Calculated properties

According to DFT (PBE), VTiHf2O8 in #10 has a shortest O–X distance (X in the first shell) of 1.908 Å and a longest O–X distance (X = first-shell neighbor) of 2.118 Å.
At the PBE+D3(BJ) level, Mo2SSe3 in #164 (+1.5% biaxial strain parallel to (0001)) shows an electron effective mass m* of 0.66 mₑ.
At the DFT (PBE) level, Co7Sm2B3 in #191 shows a lattice parameter a of 5.090 Å and a cell length c of 12.69 Å. In the lab, it shows a = 5.088 Å (298 K).
According to DFT (PBEsol), B2 AgSc has a K_0 of 92 GPa.